Calculated properties

compound & space group & system & method & WF [eV] \\
\hline
Y$_3$Pt$_4$Ge$_6$ & P2$_1$/m & (010)-oriented surface & r2SCAN meta-GGA & 4.24 \\
BaMg$_4$Si$_2$ & Cmmm & (131)-oriented surface & r2SCAN meta-GGA & 3.67 \\
D023 HfAl$_3$ & - & (116)-oriented surface & r2SCAN meta-GGA & 4.23 \\
Nb$_4$Pd$_5$ & I4/mmm & (411)-oriented surface & r2SCAN meta-GGA & 4.40 \\